Task: estimate the r2SCAN with HSE06 band edges + a polaron self-interaction correction result for a Ti atom occupying a B lattice site in cubic BP (remark: less sure for a partly filled d or f shell; this method missed its lab check).
Answer: transition level above valence band (+1/0) 1.28 eV and transition level below conduction band (+1/0) 0.68 eV

Q: What does CCSD(T)//ωB97X-D3(BJ) give for the gas-phase electron-impact dissociative ionization InHCl + e⁻ → Cl⁺ + InH + 2e⁻ (remark: not checked against measurements)?
A: The thermochemical threshold energy at 0 K is 15.52 eV.

Task: estimate the r2SCAN ΔSCF result for Sb on Si's site in beta-Si3N4 (space group P63/m) (charge -1, atom: N with 2 Si at 1.71 Å and 1 Sb at 2.06 Å, 1.9 Å from the defect) (remark: such values missed their lab check).
Answer: core-level N 1s binding-energy shift (relative to the same site in the perfect crystal) -1.10 eV, core-level N 1s binding-energy shift (relative to the mean over N's sites in the perfect crystal) -1.00 eV, initial-state part of the N 1s shift (relative to the same site in the perfect crystal) -0.70 eV and final-state (screening) part of the N 1s shift (relative to the same site in the perfect crystal) -0.40 eV

Task: estimate the r²SCAN result for a Ga atom (bonded to 4 O; 4.00 Å from the defect) at an O vacancy holding two H (charge 0; as two H on metals; the missing O was bonded to 2 Ga and 1 Zn; nearest metals Ga at 1.9 Å, Ga at 2.0 Å, Zn at 2.2 Å, Ga at 3.1 Å and Ga at 3.2 Å) in amorphous In-Ga-Zn oxide (In:Ga:Zn = 1:3:2) (remark: not checked against measurements; a learned potential made the glass; with the core hole its sign may differ).
Answer: initial-state Ga 1s binding-energy shift (relative to its element's mean in the defect-free film) 0.08 eV and initial-state Ga 1s binding-energy shift (relative to the same atom without the defect) -0.06 eV

Task: estimate the RPBE-D3//r2SCAN+rVV10 result for atomic F adsorbed on hydroxylated α-Al2O3(0001), with 15.3 bridging OH per nm² (coverage 0.73 per nm², reacted: HF (with H from the surface, unbound)) (remark: not checked against measurements; other products may be lower).
Answer: reactive adsorption energy from the gas (negative if exothermic) -1.87 eV

Q: What does PBE0-D3(BJ)/SMD//B3LYP-D4 with no outer waters and a literature proton hydration energy give for the loss of H⁺ and H2O from [ZrF(OH)(H2O)6]²⁺ to give [ZrF(OH)2(H2O)4]⁺ in aqueous solution (remark: the same calculation in ωB97M-V/SMD missed its lab check; the method's mean absolute error on like measurements is 4.1 log units)?
A: The pKa at 25 °C is -1.8.

Task: estimate the transition-state theory with Eckart tunneling on CCSD(T)//ωB97X-D3(BJ) result for BCl3 + HCOOH → BCl2OCHO + HCl (gas-phase protonolysis) (remark: the same calculation in ωB97M-V missed its lab check on rates; overstated, as the saddle lies below the reactants).
Answer: log10 of the rate constant in cm³ molecule⁻¹ s⁻¹ (100 °C, high-pressure limit) -14.6, log10 of the rate constant in cm³ molecule⁻¹ s⁻¹ (200 °C, high-pressure limit) -14.5, log10 of the rate constant in cm³ molecule⁻¹ s⁻¹ (300 °C, high-pressure limit) -14.4 and log10 of the rate constant in cm³ molecule⁻¹ s⁻¹ (400 °C, high-pressure limit) -14.3

Q: What does B2GP-PLYP-D3(BJ)//ωB97X-D3(BJ) give for the gas-phase dissociative electron attachment e⁻ + InS → In + S⁻ (remark: not checked against measurements)?
A: The thermochemical threshold energy at 0 K is 1.03 eV.

Q: What does rev-vdW-DF2 give for subsurface interstitial C under the Rh(100) surface (1.7 C atoms/nm², most stable site up to 2.15 Å deep) (remark: this method missed its lab check on pure metals)?
A: The absorption energy (C taken from gaseous CH4 minus 2 H2, negative if exothermic) is 1.97 eV and the energy relative to C on the surface is 1.38 eV.

Q: What does HSE06-D3(BJ)//r2SCAN+rVV10 with a CCSD(T) cluster correction give for the reaction GeCl2(g) + H* → GeHCl2* (insertion in a surface bond) at a surface Si atom on hydrogen-covered Si(001) with a (2×1) reconstruction (2.36 nm² cell) (remark: not checked against measurements)?
A: The adsorption energy before reaction (negative if bound) is -0.59 eV and the reaction energy (from the separated reactants to the product) is -1.05 eV.

Q: What does r2SCAN+rVV10 give for the reaction H(g) + H* → H2(g) (abstraction by a radical) at a surface Si atom on H-passivated Si0.5Ge0.5(001)-(2×1) strained to the Si lattice constant (−2.0%) (2.36 nm² cell) (remark: one random arrangement of the alloy)?
A: The zero-point correction to the reaction energy (from the separated reactants to the separated products) is 0.06 eV.

Q: What does scalar-relativistic Hartree-Fock give for the phosphorus–antimony neutral-atom pair in isolation (lowest electronic state found, head-on collision, by centre-of-mass energy) (remark: not checked against measurements; the basis may hold a barely bound electron too tightly)?
A: The distance of closest approach (at 3000 eV) is 0.3817 Å.

Q: What does ωB97M-V//PBE0-D3(BJ) give for the gas-phase reaction SnH3(NiPr2) → SnH2 + HNiPr2 (remark: not checked against measurements)?
A: The activation enthalpy at 298 K (one step) is 188.2 kJ/mol, the Gibbs energy of activation at 298 K and 1 bar (one step) is 188 kJ/mol, the Gibbs energy of activation at 500 K and 1 bar (one step) is 188 kJ/mol and the Gibbs energy of activation at 700 K and 1 bar (one step) is 189 kJ/mol.

Q: What does rev-vdW-DF2 give for an adlayer of AlCl on Cu(111) (0.9 nm² cell) (remark: not checked against measurements; the surface itself rearranges; at best metastable in rev-vdW-DF2)?
A: The mean adsorption energy per adsorbate (negative if bound) (13.3 per nm²) is -1.71 eV.

Task: estimate the r²SCAN result for C in an interstitial position in cubic GaP (remark: this charge state isn't settled).
Answer: Bader charge of the C atom (defect charge 0) -1.61 e

Task: estimate the CCSD(T)//ωB97X-D3(BJ) result for the gas-phase abstraction InCl3 + H → InCl2 + HCl (remark: the same calculation in ωB97M-V missed its lab check on activation energies; its basis overbinds saddles with such heavy atoms, so the barrier is probably too low).
Answer: activation enthalpy at 298 K (from separated reactants, doublet path) 4.0 kJ/mol

Task: estimate the transition-state theory on r2SCAN+rVV10 result for H2 adsorbed on clean TiN (100) facet (1.16 nm² cell, gas at 10 Pa) (remark: not checked against measurements).
Answer: log10 of the equilibrium fractional coverage by the intact molecule, ignoring reactions (250 °C) -8.1

Task: estimate the r2SCAN-D4//PBE0-D3(BJ) result for the gas-phase reaction CH3N(CH3)CH2CH2NCH2 → HN(CH3)2 + CH2CHNCH2 (remark: the same calculation in ωB97M-V missed its lab check on main-group barriers).
Answer: activation enthalpy at 298 K (one step) 203.0 kJ/mol

Q: What does scalar-relativistic Hartree-Fock give for an isolated pair of neutral Mn and Te atoms (lowest electronic state found, relative to the separate atoms) (remark: not checked against measurements)?
A: The interaction energy (0.3 Å apart) is 8226.4 eV, the interaction energy (0.35 Å apart) is 5561.3 eV, the interaction energy (0.4 Å apart) is 3904.5 eV, the interaction energy (0.45 Å apart) is 2828.5 eV, the interaction energy (0.5 Å apart) is 2058.2 eV and the interaction energy (0.6 Å apart) is 1109.6 eV.

Q: What does HSE give for the complex formed by a F atom occupying a C lattice site and a Si vacancy in 4H-SiC (space group P63mc, #186) (on the hexagonal site of C and the quasi-cubic site of Si, net spin 0 μB at charge -1 and 1 μB at charge -2, in a metastable form at charge -2) (remark: such values missed their lab check)?
A: The relaxation energy (charge -1, from the geometry of charge -2) is 0.69 eV, the Huang Rhys factor (charge -1, from the geometry of charge -2) is 15, the effective phonon energy (charge -1, along the -1/-2 configuration coordinate) is 42 meV, the relaxation energy (charge -2, from the geometry of charge -1) is 0.46 eV, the Huang Rhys factor (charge -2, from the geometry of charge -1) is 10 and the effective phonon energy (charge -2, along the -1/-2 configuration coordinate) is 38 meV.

Q: What does r2SCAN on HSE06 geometries give for N on O's site next to N on O's site in β-Ga2O3 (space group C2/m) (charge +1, spin 1/2, on the O site with 3 Ga at a mean 1.87 Å and the O site with 3 Ga at a mean 1.87 Å, about C2h symmetry, nucleus: O with 4 Ga at 1.87 to 2.08 Å, 2.7 Å from the atom with the most spin, mean of 4 alike) (remark: this charge is never the stable one)?
A: The quadrupole coupling eQVzz/h of ¹⁷O is -2.30 MHz and the net spin on the atom (in its Voronoi cell) is 0.021 electrons.

Q: What does PBE0-D3(BJ) on r2SCAN+rVV10 geometries give for one Ne atom in Si36F8O68 model of FSG (SiOF) containing 7 atom % F (at one cell's lowest site, centred 3.19 Å from the nearest atom of the undisturbed glass, closest contact Ne to O 3.19 Å) (remark: not checked against measurements; the glass is a bond-switching model)?
A: The solution energy (from the free gas, negative if bound) is -0.09 eV.

Task: estimate the PBEsol on HSE06 geometries result for an O vacancy (charge 0; 5.3 Å into the amorphous SiO2 from the interface; nearest its centre are Si at 1.4 Å, Si at 1.4 Å and O at 2.1 Å) in a stack of SiO2/Si(001) interface (remark: atoms' shifts narrowly missed their lab check; one small model of the interface).
Answer: initial-state Si 2p binding-energy shift caused by the defect (mean over 2 atoms 1.4 Å from the defect's centre) -0.28 eV, initial-state O 1s binding-energy shift caused by the defect (one atom 2.1 Å from the defect's centre) 0.05 eV, initial-state O 1s binding-energy shift caused by the defect (one atom 2.3 Å from the defect's centre) 0.00 eV, initial-state O 1s binding-energy shift caused by the defect (mean over 2 atoms 2.5 Å from the defect's centre) 0.00 eV, initial-state O 1s binding-energy shift caused by the defect (mean over 2 atoms 2.7 Å from the defect's centre) -0.10 eV and initial-state O 1s binding-energy shift caused by the defect (one atom 3.0 Å from the defect's centre) 0.08 eV

Q: What does detailed balance with unit sticking on RPBE//rev-vdW-DF2 give for AlH2(CH2CHCH2) adsorbed on the Al/Ir termination of IrAl(110) (remark: the same calculation in rev-vdW-DF2 missed its lab check on binding energies; a bond is so stretched that an adsorbate may be little more than its pieces)?
A: The log10 of the desorption rate constant in s⁻¹ (200 °C) is -13.5, the log10 of the desorption rate constant in s⁻¹ (300 °C) is -8.2 and the log10 of the desorption rate constant in s⁻¹ (400 °C) is -4.5.